| Compound | System | Method | Remark | E_seg vs. substitutional solute in bulk Rh (E_seg < 0: segregation favored) [eV] |
|---|---|---|---|---|
| Sn at the Rh(111)/TiN(111) coincidence interface with N-terminated TiN | substituting on the most open Rh site, one solute atom per 1.00 nm², matched at 16:13 surface cells, rotated by 13.9°, TiN strained by -0.4% and -0.4% | DFT (r2SCAN) | not checked against measurements; an idealized interface, with no sites tried inside the TiN | -0.15 |